Computed values

With DFT (r2SCAN), we obtain for orthorhombic Y₃Pt₂Sn₃ (space group Cmcm) a cell volume per atom of 23.4 A^3/atom.

Calculations on Zr5TaSi4 (space group P4/m) with DFT (r2SCAN) yield an unscreened plasma frequency of 3.64 eV, a square root of the mean-square Fermi velocity of 3.99 ×10⁵ m/s, a ρλ of 15.4 ×10⁻¹⁶ Ω m², a minimum plasma frequency of 3.58 eV, a largest principal plasma frequency of 3.68 eV and a ρ_0λ along the best axis of 15.2 ×10⁻¹⁶ Ω m².

Calculations on orthorhombic Ho₃FeB₇ (space group Cmcm) with DFT (r2SCAN) yield a nearest-neighbour B–B distance of 1.70 Å, a minimum Fe–B interatomic distance of 2.25 Å and a minimum Ho–B interatomic distance of 2.59 Å.

With hybrid DFT (HSE06), we obtain for triclinic V₂O₃F₃ (space group P1) a maximum absolute local magnetic moment on V (atomic-sphere integration) of 0.69 μ_B and a maximum absolute local magnetic moment on O (atomic-sphere integration) of 0.12 μ_B.